{"formula": "Si(100)-(2×1):H,OH with one of each on every dimer and all OH along the same edge of the row", "case": "C atom (in C12H31MoN4; bonded to N and 3 C; one of 2 alike) of reacted Mo(NtBu)2(NMe2)2 (turned into C12H31MoN4 (with H from the slab, on O)), coverage 0.42 per nm²", "xc": "r2SCAN ΔSCF on r2SCAN+rVV10 geometries", "remark": "its lab check passed, but had no case like this; the surface is metastable, as it has a lower form; other products may be lower", "BE(C 1s) relative to E_vac of the surface prior to adsorption (single-line experimental calibration) [eV]": 290.75}
{"formula": "(101) face of alpha-cristobalite SiO₂ carrying 4.9 hydroxyls per square nanometre as single silanols", "case": "C atom (in CH5GaN; bonded to 3 H and Ga) of the adsorbed product of the step O-GaMe2* + NH3 → O-GaMe(NH2)* + CH4 (earlier: GaMe3 binds at O-H and loses Me as CH4), coverage 0.61 per nm²", "xc": "HSE06 ΔSCF on r2SCAN+rVV10 geometries", "remark": "its lab check passed, but had no case like this; the product may have lower forms", "BE(C 1s) relative to E_vac of the surface prior to adsorption (single-line experimental calibration) [eV]": 290.01}
{"formula": "F-terminated m-HfO₂(1̄11) (18.3 F nm⁻²)", "case": "C atom (bonded to 2 H and 2 C) of intact adsorbed EtCOOH, coverage 0.76 per nm²", "xc": "PBEsol ΔSCF on r2SCAN+rVV10 geometries", "remark": "its lab check passed, but had no case like this; the surface is metastable, as it has a lower form; a bond of the surface opens", "BE(C 1s) relative to E_vac of the surface prior to adsorption (single-line experimental calibration) [eV]": 291.65}
{"formula": "hydroxylated m-ZrO₂(1̄11) at a bridging OH coverage of 4.5 nm⁻²", "case": "C atom (bonded to 3 H and Pt; one of 3 alike) of intact adsorbed Pt(MeCp)Me3, coverage 0.75 per nm²", "xc": "r2SCAN ΔSCF on r2SCAN+rVV10 geometries", "remark": "its lab check passed, but had no case like this", "BE(C 1s) relative to E_vac of the surface prior to adsorption (single-line experimental calibration) [eV]": 288.70}